Compound; System; Functional; Remark; Core-level Ga 2p binding-energy shift (relative to its element's mean in the defect-free film) [eV]
amorphous InGaZnO4 of low density (5.53 g/cm³); "Ga atom (neighbours O at 1.84, 1.88 and 1.88 Å; H at 1.58 Å; nearest metal Zn at 2.91 Å; 1.58 Å from the defect) at an O vacancy holding two H (charge 0; as two H on metals; the missing O was bonded to 1 In and 2 Ga; nearest metals Ga at 1.6 Å, In at 2.2 Å, Ga at 2.5 Å, Zn at 2.9 Å and Ga at 3.6 Å)"; LAK ΔSCF on r2SCAN geometries; "not checked against measurements; a learned potential made the glass"; 0.01